Simulation summary

With HISS, we obtain for V_O with added Cl near the a-HfO2/a-SiO2 interface (1.2 Å into the amorphous HfO2 from interface 1) (remark: one site in one model; shallow levels aren't counted; includes a wider rearrangement of the stack) a stable charge state at the VBM of amorphous HfO2 of 1 e and a charge state of lowest formation energy at the conduction band minimum of amorphous HfO2 of -1 e.